DFT results

r2SCAN predicts that P bound to the Si vacancy in orthorhombic TiSi2 (titanium disilicide) (Fddd, orthorhombic) (P next to 5 Ti and 9 Si) has an energy quantum of the softest of the three localised phosphorus vibrations with the host held fixed of 28 meV, an intermediate ħω of the three localized P modes in a rigid host lattice of 30 meV and a highest of the three localised-mode energies of phosphorus (frozen host) of 39 meV.
optB88-vdW//rev-vdW-DF2 predicts that an adlayer of Cp on Mo/Si-terminated tetragonal MoSi2(110) (1.25 nm² cell) (remark: not checked against measurements) has a mean formation energy per adsorbate at 0.8 per nm², against CH4(g) and H2(g) of 4.89 eV, a mean formation energy per adsorbate at 1.6 per nm², against CH4(g) and H2(g) of 5.01 eV, a mean formation energy per adsorbate at 2.4 per nm², against CH4(g) and H2(g) of 5.00 eV, a mean formation energy per adsorbate at 3.2 per nm², against CH4(g) and H2(g) of 5.13 eV, a mean formation energy per adsorbate at 4.0 per nm², against CH4(g) and H2(g) of 5.47 eV and a mean formation energy per adsorbate at 4.8 per nm², against CH4(g) and H2(g) of 5.71 eV.